Calculated properties

Calculations on CdCl$_{6}$CsIr (space group P312) with GGA-PBEsol (remark: doubtful) yield an electron effective mass of 3.01 m_e. Calculations on Ba4PBiO (space group I4mm) with HSE06 hybrid DFT yield an electron effective mass of 0.26 m_e.